Computed values

crystal  space group  theory  result
GaInLa2  #225  SevenNet-0 (machine-learned potential)  lowest ω_opt(Γ) (< 0 if imaginary) 62.95 cm^-1
AlMoN2  #141  PET-OMat-S (machine-learned potential)  enthalpy of formation -0.6 eV/atom